Relaxed structures from a DFT study of the etch step (*C)3Si• + IF5(g) → (*C)3SiF + IF4(g) (the dangling bond taking F from IF5) on 4H-SiC(0001), with one H on each top Si atom

They can include metastable forms, forms that only their symmetry keeps from distorting, and reference structures, such as a clean host or a free molecule. Many lattices were held, and may come from another functional. Learned potentials proposed many of the starting structures, and made any amorphous part.

A slab (48 C, 5 F, 23 H, 1 I and 48 Si atoms, net moment 1 μB), relaxed in r2SCAN+rVV10 with the first 36 atoms held:
125
Lattice="10.6518 0 0 -5.3259 9.2248 0 0 0 27.5" pbc="T T F"
H 0 0 6
H 5.326 0 6
H 2.663 1.537 6
H 7.989 1.537 6
H 0 3.075 6
H 5.326 3.075 6
H -2.663 4.612 6
H 2.663 4.612 6
H 0 6.15 6
H 5.326 6.15 6
H -2.663 7.687 6
H 2.663 7.687 6
C 0 0 7.098
C 5.326 0 7.098
C 2.663 1.537 7.098
C 7.989 1.537 7.098
C 0 3.075 7.098
C 5.326 3.075 7.098
C -2.663 4.612 7.098
C 2.663 4.612 7.098
C 0 6.15 7.098
C 5.326 6.15 7.098
C -2.663 7.687 7.098
C 2.663 7.687 7.098
Si 3.551 0 7.729
Si 8.877 0 7.729
Si 0.888 1.537 7.729
Si 6.214 1.537 7.729
Si -1.775 3.075 7.729
Si 3.551 3.075 7.729
Si 0.888 4.612 7.729
Si 6.213 4.612 7.729
Si -1.775 6.15 7.729
Si 3.551 6.15 7.729
Si -4.438 7.687 7.729
Si 0.888 7.687 7.729
C 3.551 0 9.615
C 8.877 0 9.615
C 0.888 1.537 9.615
C 6.214 1.538 9.616
C -1.775 3.075 9.615
C 3.55 3.075 9.615
C 0.887 4.612 9.615
C 6.214 4.612 9.615
C -1.775 6.15 9.615
C 3.55 6.15 9.615
C -4.438 7.687 9.616
C 0.888 7.688 9.615
Si 0 0 10.245
Si 5.326 0 10.244
Si 2.663 1.537 10.243
Si 7.99 1.537 10.243
Si 0 3.074 10.243
Si 5.326 3.075 10.243
Si -2.663 4.612 10.243
Si 2.663 4.612 10.244
Si 5.326 6.149 10.243
Si 0 6.151 10.243
Si -2.662 7.687 10.243
Si 2.663 7.687 10.244
C 0 -0.001 12.127
C 5.327 0 12.126
C 2.663 1.537 12.126
C 7.99 1.537 12.126
C 0 3.073 12.125
C 5.325 3.076 12.125
C -2.663 4.612 12.126
C 2.662 4.612 12.127
C 5.325 6.149 12.125
C 0 6.152 12.125
C -2.661 7.688 12.126
C 2.663 7.687 12.126
Si 1.776 0 12.761
Si 7.102 0 12.762
Si -0.887 1.537 12.762
Si 4.438 1.537 12.76
Si 1.775 3.075 12.762
Si 7.1 3.073 12.757
Si -0.885 4.612 12.755
Si 4.438 4.612 12.761
Si 1.775 6.15 12.762
Si -3.552 6.152 12.756
Si -0.887 7.688 12.761
Si 4.438 7.687 12.762
C 4.437 1.536 14.649
C -0.877 4.612 14.65
C 1.775 0 14.653
C 7.101 0 14.653
C -0.888 1.538 14.654
C 1.776 3.074 14.653
C 7.097 3.068 14.653
C 4.438 4.612 14.652
C -3.555 6.157 14.652
C 1.776 6.15 14.653
C -0.887 7.687 14.654
C 4.438 7.687 14.653
Si -2.661 4.613 15.238
Si 0 -0.001 15.271
Si 5.326 0.001 15.271
Si 2.664 1.537 15.269
Si 7.99 1.535 15.276
Si 0.002 3.072 15.274
Si 5.321 3.072 15.271
Si 2.663 4.612 15.272
Si 5.323 6.15 15.274
Si 0.002 6.152 15.273
Si -2.662 7.69 15.274
Si 2.663 7.687 15.271
H 5.326 0.005 16.761
H 2.664 1.536 16.759
H 7.989 1.538 16.765
H -0.001 3.075 16.764
H 5.31 3.06 16.757
H 2.667 4.612 16.762
H 0.001 6.149 16.763
H 5.322 6.152 16.763
H -2.663 7.691 16.764
H 2.663 7.686 16.761
H -5.325 9.223 16.76
F 7.325 4.332 18.282
F 5.032 4.435 19.147
F 6.508 2.238 19.257
I 6.674 3.981 19.96
F 7.018 5.821 20.204
F 8.493 3.627 20.316

A slab (48 C, 5 F, 23 H, 1 I and 48 Si atoms, net moment 1 μB), relaxed in r2SCAN+rVV10 with the first 36 atoms held:
125
Lattice="10.6518 0 0 -5.3259 9.2248 0 0 0 27.5" pbc="T T F"
H 0 0 6
H 5.326 0 6
H 2.663 1.537 6
H 7.989 1.537 6
H 0 3.075 6
H 5.326 3.075 6
H -2.663 4.612 6
H 2.663 4.612 6
H 0 6.15 6
H 5.326 6.15 6
H -2.663 7.687 6
H 2.663 7.687 6
C 0 0 7.098
C 5.326 0 7.098
C 2.663 1.537 7.098
C 7.989 1.537 7.098
C 0 3.075 7.098
C 5.326 3.075 7.098
C -2.663 4.612 7.098
C 2.663 4.612 7.098
C 0 6.15 7.098
C 5.326 6.15 7.098
C -2.663 7.687 7.098
C 2.663 7.687 7.098
Si 3.551 0 7.729
Si 8.877 0 7.729
Si 0.888 1.537 7.729
Si 6.214 1.537 7.729
Si -1.775 3.075 7.729
Si 3.551 3.075 7.729
Si 0.888 4.612 7.729
Si 6.213 4.612 7.729
Si -1.775 6.15 7.729
Si 3.551 6.15 7.729
Si -4.438 7.687 7.729
Si 0.888 7.687 7.729
C 3.551 0 9.615
C 8.877 0 9.615
C 0.888 1.537 9.615
C 6.214 1.537 9.615
C -1.775 3.075 9.615
C 3.551 3.075 9.615
C 0.888 4.612 9.615
C 6.214 4.612 9.615
C -1.775 6.15 9.615
C 3.551 6.15 9.615
C -4.438 7.687 9.615
C 0.888 7.687 9.615
Si 0 0 10.244
Si 5.326 0 10.244
Si 2.663 1.537 10.244
Si 7.989 1.537 10.244
Si 0.001 3.074 10.244
Si 5.326 3.074 10.244
Si -2.663 4.612 10.244
Si 2.663 4.612 10.244
Si 0.001 6.15 10.244
Si 5.326 6.15 10.244
Si -2.663 7.687 10.243
Si 2.663 7.687 10.244
C 0 0 12.125
C 5.326 -0.001 12.125
C 2.664 1.537 12.125
C 7.989 1.537 12.126
C 0.001 3.074 12.126
C 5.326 3.074 12.126
C -2.663 4.612 12.128
C 2.664 4.612 12.125
C 0.001 6.149 12.125
C 5.326 6.149 12.125
C -2.662 7.687 12.125
C 2.663 7.687 12.125
Si 1.776 0 12.76
Si -0.887 1.537 12.762
Si 4.438 1.536 12.762
Si 1.777 3.074 12.762
Si 7.1 3.072 12.758
Si -0.884 4.612 12.757
Si 4.438 4.612 12.762
Si 1.776 6.149 12.761
Si -3.552 6.152 12.757
Si -0.887 7.687 12.761
Si 4.438 7.687 12.76
Si 1.776 9.224 12.762
C 4.439 7.686 14.649
C -3.55 9.223 14.649
C 7.102 0 14.651
C -0.887 1.536 14.653
C 4.439 1.537 14.653
C 1.775 3.074 14.653
C 7.103 3.077 14.655
C -0.889 4.612 14.653
C 4.438 4.612 14.652
C -3.549 6.147 14.652
C 1.775 6.149 14.65
C -0.887 7.687 14.651
Si -2.662 4.613 15.21
Si 5.327 0 15.274
Si 2.663 1.535 15.272
Si 7.992 1.534 15.277
Si 0.002 3.071 15.276
Si 5.323 3.075 15.276
Si 2.662 4.612 15.275
Si 5.323 6.15 15.274
Si 0.002 6.153 15.274
Si -2.66 7.69 15.274
Si 2.664 7.686 15.27
Si -5.325 9.223 15.271
H 5.33 0 16.763
H 2.66 1.527 16.761
H 7.987 1.532 16.765
H 0.005 3.071 16.764
H 5.32 3.072 16.765
F -2.659 4.618 16.83
H 2.66 4.613 16.763
H 0.006 6.153 16.762
H 5.321 6.155 16.761
H -2.664 7.694 16.762
H 2.662 7.683 16.758
H -5.322 9.219 16.759
F 7.193 2.841 19.333
F 5.541 4.964 19.257
F -2.994 6.624 19.513
F -1.341 4.487 19.591
I 7.403 4.72 19.704
